First-principles data

monoclinic C$_3$N$_2$Zr$_8$ in C2/m, #12, (111) face by r²SCAN+rVV10 -> E$_{surf}$ 2.36 J/m^2